At the r2SCAN level, Ga$_{12}$K$_{11}$CsH$_{12}$ (P1) (far pair) shows a shortest Cs–Cs distance of 4.690 Å.